the (1 1 1) cubic CIn2Y6 surface [Fm-3m] (16.8 Å thick) was studied in DFT-HSE06, where its density of states N(E) averaged over approximately EF ± 0.2 eV equals 0.572 states/eV per atom.